DFT results

formula  symmetry  case  theory  remark  result
monoclinic NbSe2Te6W3  Pm, #6  two-dimensional (2D) nanosheet, layer number N = 1  PET-MAD-S 1.6 (machine-learned potential)  doubtful: it includes the strain energy of another functional's geometry  formation enthalpy -0.28 eV atom⁻¹
orthorhombic HfO9SnSr3Zr  Amm2, #38  -  MACE-MPA-0 (machine-learned potential)  -  highest zone-center phonon frequency of the computed cell 780.0 1/cm
rhombohedral Rb2O (rubidium monoxide)  R-3m, #166  (11-20)-oriented surface, 10.7 Å thick film  GGA-PBEsol  -  work function φ 2.20 eV
orthorhombic I2SSb2Se  Pmc2_1, #26  -  PET-MAD-S 1.6+D3(BJ) (machine-learned potential)  -  mean atomic volume 31.0 A^3/atom